[r2SCAN+rVV10] GaTl3Sb4 [Pm]: V/N = 29.7 Å³ per atom
[r2SCAN+rVV10] GeTa2O7 [P2/c]: V/N = 12.3 Å³ per atom
[r2SCAN+U+rVV10] MoOsScZnBa4O12 [P63mc]: V/N = 13.7 Å³ per atom
[r2SCAN+rVV10] ZnCu3O4 [P-43n]: V/N = 10.0 Å³ per atom
[r2SCAN+rVV10] FeY4As4O [I4mm]: V/N = 22.0 Å³ per atom
[r2SCAN+rVV10] AgSc2O6P [P2/m]: V/N = 12.5 Å³ per atom
[DFT (r2SCAN)] Ga2Au2SiO4 [P1]: V/N = 14.3 Å³ per atom
[DFT (r2SCAN)] MoLa2O5 [P4/m]: V/N = 15.2 Å³ per atom
[r2SCAN+rVV10] Te2Se2O3 [P1]: V/N = 19.7 Å³ per atom
[r2SCAN+rVV10] WAl2As4 [Cm]: V/N = 20.2 Å³ per atom
[DFT (r2SCAN)] SnIn2SrN4 [R3m]: V/N = 15.0 Å³ per atom
[DFT (r2SCAN)] Mo3WN6 [C2/m]: V/N = 10.8 Å³ per atom